We ran PBEsol (partly with r2SCAN force constants) + T-matrix and Boltzmann transport on a H(O) center in sapphire (Al2O3) (defect charge -2, 1 unpaired spin, H shifted off its lattice site, akin to an interstitial-vacancy complex, no phonon scattering by electrons or holes, 1E20 defects/cc, mean over crystal directions) (remark: the same calculation in r2SCAN missed its lab check on dopants that give free carriers; the defect's scattering is probably a little low; leaves out scattering by the defect's spin or reorientation) and found that its κL reduction at 300 K is 37 % and its increase in thermal resistivity at 300 K is 16 m K/kW.